First-principles data

Task: estimate the r2SCAN ΔSCF on r2SCAN+rVV10 geometries result for a Cl atom (bonded to Ta; Cl-Ta 2.25 Å; one of 2 alike) of intact adsorbed TaCl5 on bare Si(100) p(2×2) surface with tilted dimers (at a coverage of 0.85/nm²) (remark: its lab check passed, but had no case like this; partly dissociated, with a bond stretched by over 18%; at best metastable, as a reacted form is lower; less sure, as electrons probably drifted into a level that the hole pulls down).
Answer: Cl 2p3/2 binding energy (referenced to the vacuum level of the adsorbate-free surface, calibrated to one measured line) 204.67 eV

Task: estimate the HSE06 ΔSCF on r2SCAN+rVV10 geometries result for a Cl atom (in CH3Cl3MoO; bonded to Mo; accepting an H bond from O; one of 3 alike) of the adsorbed product of the step O-MoCl4* + MeOH → O-MoCl3(OMe)* + HCl (earlier: MoCl5 binds at O-H and loses Cl as HCl) on α-cristobalite SiO2(101) with 4.9 single silanols per nm² (coverage 0.61 per nm²) (remark: its lab check passed, but had no case like this; the product may have lower forms).
Answer: Cl 2p3/2 binding energy (referenced to the vacuum level of the adsorbate-free surface, calibrated to one measured line) 204.53 eV

Q: What does RPBE ΔSCF on r2SCAN+rVV10 geometries give for a Cl atom (in ClSi; bonded to Si) of reacted SiCl2 (split into ClSi (on Cu) and Cl (on Cu)) on bare Cu(111) (coverage 1.14 per nm²) (remark: its lab check passed, but had no case like this; other products may be lower)?
A: The Fermi-referenced Cl 2p3/2 XPS binding energy calibrated to a single measured peak is 199.16 eV.

Task: estimate the HSE06 ΔSCF on r2SCAN+rVV10 geometries result for a surface Cl atom (bonded to Ga; level with the surface's top heavy atom; one of 3 alike) of GaN(0001) with 75% Cl coverage relative to the top-layer Ga sites (remark: its lab check passed, but had no case like this; the slab has an unscreened polarization field).
Answer: binding energy Eb of the chlorine 2p3/2 level with respect to the vacuum level on a scale anchored to one measured peak 204.40 eV

Q: What does RPBE ΔSCF on r2SCAN+rVV10 geometries give for a Cl atom (bonded to Zr) of intact adsorbed ZrCl4 on bare (010) surface of NiSi (space group Pnma, b < a and b < c) (at a coverage of 0.89/nm²) (remark: its lab check passed, but had no case like this; the thin slab distorts; the surface is metastable, as it has a lower form; a bond of the surface opens)?
A: The Fermi-referenced Cl 2p3/2 XPS binding energy calibrated to a single measured peak is 198.20 eV.

Q: What does r2SCAN ΔSCF on r2SCAN+rVV10 geometries give for a Cl atom (bonded to 3 Ru of the surface; one of 2 alike) of reacted GeCl4 (split into Cl2Ge (on O and Ru) and 2 × Cl (on Ru)) on Ru(0001) slab with an ordered (2×2) overlayer of O adatoms in threefold hcp positions (¼ monolayer) (at a coverage of 0.99/nm²) (remark: its lab check passed, but had no case like this; other products may be lower)?
A: The Fermi-referenced Cl 2p3/2 XPS binding energy calibrated to a single measured peak is 198.43 eV.

Q: What does RPBE ΔSCF on r2SCAN+rVV10 geometries give for a Cl atom (bonded to Mo; Cl-Mo 2.23 Å; one of 2 alike) of intact adsorbed MoCl5 on Mo(110) surface with a 1/2 ML (2×1) oxygen overlayer in threefold sites (at a coverage of 0.89/nm²) (remark: its lab check passed, but had no case like this; partly dissociated, with a bond stretched by over 18%; at best metastable, as a reacted form is lower)?
A: The Fermi-referenced Cl 2p3/2 XPS binding energy calibrated to a single measured peak is 198.34 eV.

Q: What does PBEsol ΔSCF on r2SCAN+rVV10 geometries give for a Cl atom (in ClH2Si; bonded to Si, and to Al of the surface) of reacted SiH2Cl2 (split into ClH2Si (on Al and N) and Cl (on Al)) on bare AlN(10-10) (coverage 1.08 per nm²) (remark: its lab check passed, but had no case like this; other products may be lower)?
A: The Cl 2p3/2 binding energy (referenced to the vacuum level of the adsorbate-free surface, calibrated to one measured line) is 205.00 eV.

Task: estimate the PBEsol ΔSCF on r2SCAN+rVV10 geometries result for a Cl atom (bonded to Si; Cl-Si 2.12 Å) of intact adsorbed SiCl4 on clean monoclinic HfO₂(1̄11) surface (at a coverage of 0.76/nm²) (remark: its lab check passed, but had no case like this; at best metastable, as a reacted form is lower).
Answer: Cl 2p3/2 binding energy (referenced to the vacuum level of the adsorbate-free surface, calibrated to one measured line) 203.81 eV

Q: What does PBEsol ΔSCF on r2SCAN+rVV10 geometries give for a Cl atom (bonded to Si; one of 4 alike) of intact adsorbed Si2Cl6 on (0001)-oriented α-Al₂O₃ with its surface hydroxylated to 15.3 bridging OH per nm² (at a coverage of 0.73/nm²) (remark: its lab check passed, but had no case like this; partly dissociated, with a bond stretched by over 18%; a bond of the surface opens)?
A: The Cl 2p3/2 binding energy (referenced to the vacuum level of the adsorbate-free surface, calibrated to one measured line) is 203.65 eV.

Q: What does PBEsol ΔSCF on r2SCAN+rVV10 geometries give for a Cl atom (bonded to 3 W of the surface; one of 2 alike) of the adsorbed product of the step MoO2Cl* → MoO2* + Cl* (earlier: MoO2Cl2 dissociates at its bond to Cl) on bare W(110) (coverage 0.88 per nm²) (remark: its lab check passed, but had no case like this; the product may have lower forms)?
A: The Fermi-referenced Cl 2p3/2 XPS binding energy calibrated to a single measured peak is 199.69 eV.

Task: estimate the PBEsol ΔSCF on r2SCAN+rVV10 geometries result for a Cl atom (in Cl3OW; bonded to W, and to Ir of the surface; Cl-W 2.37 Å, Cl-surface Ir 2.45 Å) of reacted WOCl4 (split into Cl3OW (on Ir) and Cl (on Ir)) on clean Ir(111) (at a coverage of 0.98/nm²) (remark: its lab check passed, but had no case like this; other products may be lower).
Answer: Fermi-referenced Cl 2p3/2 XPS binding energy calibrated to a single measured peak 198.93 eV

Q: What does r2SCAN ΔSCF on r2SCAN+rVV10 geometries give for a Cl atom (bonded to Al, and to Mg of the surface) of intact adsorbed AlMe2Cl on bare MgO(100) (coverage 0.71 per nm²) (remark: its lab check passed, but had no case like this)?
A: The Cl 2p3/2 binding energy (referenced to the vacuum level of the adsorbate-free surface, calibrated to one measured line) is 203.35 eV.

Task: estimate the r2SCAN ΔSCF on r2SCAN+rVV10 geometries result for a Cl atom (bonded to Nb, and to Ru of the surface; one of 4 alike) of intact adsorbed NbCl5 on bare RuAl(110) (coverage 1.00 per nm²) (remark: its lab check passed, but had no case like this; at best metastable, as a reacted form is lower).
Answer: Fermi-referenced Cl 2p3/2 XPS binding energy calibrated to a single measured peak 198.54 eV

Q: What does PBEsol ΔSCF on r2SCAN+rVV10 geometries give for a Cl atom (in Cl4H5HfN3Ta; bonded to Ta; Cl-Ta 2.40 Å) of the adsorbed product of the step Hf-N-H* + TaCl5 → Hf-N-TaCl4* + HCl (earlier: HfCl4 binds at N-H and loses Cl as HCl, then NH3 replaces the grafted group's Cl with NH2, releasing HCl (three times)) on (0001)-oriented β-Si₃N₄ with surface concentrations of 6.0 × 10¹⁴ NH₂/cm² and 6.0 × 10¹⁴ NH/cm² (at a coverage of 0.67/nm²) (remark: its lab check passed, but had no case like this; the product may have lower forms)?
A: The Cl 2p3/2 binding energy (referenced to the vacuum level of the adsorbate-free surface, calibrated to one measured line) is 201.30 eV.

Task: estimate the PBEsol ΔSCF on r2SCAN+rVV10 geometries result for a Cl atom (bonded to Ti of the surface) of reacted SiMe3Cl (split into C3H9Si (on N and Ti) and Cl (on Ti)) on pristine TiN (100) facet (at a coverage of 0.86/nm²) (remark: its lab check passed, but had no case like this; other products may be lower).
Answer: Fermi-referenced Cl 2p3/2 XPS binding energy calibrated to a single measured peak 198.17 eV